Compound	System	Method	Remark	Result
α-cristobalite SiO2(101) with 4.9 single silanols per nm²	reaction O-BCl2* + H2 → O-BHCl* + HCl (co-reactant's ligand exchange; following O-H* + BCl3 → O-BCl2* + HCl; the grafted B is bonded to one O of the surface), 1.63 nm² cell	RPBE//r²SCAN+rVV10	not checked against measurements	initial-state adsorption energy ΔE_ads (negative if energetically favourable) 0.05 eV; overall reaction energy ΔE (isolated reactants → isolated products) 0.45 eV; energy of the adsorbed products relative to the separated reactants, prior to desorption 0.32 eV; energy required to desorb the gaseous product 0.13 eV
H-covered Ge(001)-2×1	reaction SiH3CH3(g) + H* → SiH2CH3* + H2(g) (exchange with a surface group; the two bonds swap partners) at a surface Ge atom, 2.56 nm² cell	ωB97M-V//r²SCAN+rVV10	not checked against measurements	binding energy before reaction (negative if bound) -0.34 eV; reaction energy ΔE, separated reactants → separated products -0.29 eV; ΔE_rxn from the separated reactants to the adsorbed products, prior to desorption -0.32 eV; ΔE_des of the gaseous product 0.03 eV
clean (110) surface of GaAs	reaction In(CH3)3(g) → In(CH3)2* + CH3* (dissociative adsorption; In(CH3)2 goes to the As atom and CH3 to the Ga atom) at two top atoms that face each other across a trough (bare Ga and bare As), periodic surface cell, 1.35 nm²	ωB97M-V//r²SCAN+rVV10	not checked against measurements	binding energy before reaction (negative if bound) -1.11 eV; reaction energy from separated reactants to product -1.45 eV
Si(111), with one H on each top Si atom	etch step (*Si)2SiBr2 + Br2(g) → (*Si)SiBr3 + *SiBr (Br2 breaking the Si-Si back bond; once the site has reacted with 1 HBr), 1.15 nm² cell	RPBE//r²SCAN+rVV10	not checked against measurements	initial-state adsorption energy E_ads (negative values indicate binding) 0.06 eV